[r2SCAN+rVV10] film of ThNi₂(101̄1) on InI(111) (remark: this method failed a lab check: work of separation): work per unit area to separate the interface into two free surfaces = 1.30 J m⁻²
[r2SCAN+rVV10] film of hexagonal Si₃N₄(101̄0) on Bi₂Te₂S(0001): work per unit area to separate the interface into two free surfaces = 0.70 J m⁻², d_min (film–substrate) = 2.25 angstrom, interface dipole Δ = 1.33 eV
[r2SCAN+rVV10] film of Ti₂N(210) on ZnO(101̄0) (remark: this method failed a lab check: work of separation): work per unit area to separate the interface into two free surfaces = 2.82 J m⁻²
[r2SCAN+rVV10] Ag(001) on SnO2(110) (rutile structure) (remark: this method failed a lab check: a work of adhesion's change between two substrates): reversible work per unit area to separate the interface into two free surfaces = 1.36 J m⁻², effective work of adhesion min(W_sep, 2γ_metal) = 1.36 J m⁻², contact angle θ = 87 deg
[r2SCAN+rVV10] film of AgScO₂(011̄2) on SnO₂(110): work per unit area to separate the interface into two free surfaces = 1.82 J m⁻², d_min (film–substrate) = 2.06 angstrom, interface dipole Δ = -2.29 eV
[r2SCAN+rVV10] film of Ba₃P₄(010) on LiO(101̄0): work per unit area to separate the interface into two free surfaces = 1.21 J m⁻², d_min (film–substrate) = 2.35 angstrom, interface dipole Δ = -0.18 eV
[r2SCAN+rVV10] film of Ta₃AlC₂(0001) on Zr₂Si(101): work per unit area to separate the interface into two free surfaces = 4.03 J m⁻², d_min (film–substrate) = 2.63 angstrom, V_CPD = 1.72 eV
[r2SCAN+rVV10] Sb(0001)/Ta-terminated tungsten carbide-structured TaN(101̄1): reversible work per unit area to separate the interface into two free surfaces = 1.95 J m⁻², effective work of adhesion min(W_sep, 2γ_metal) = 0.60 J m⁻², contact angle θ = 0 deg, interfacial distance = 2.59 angstrom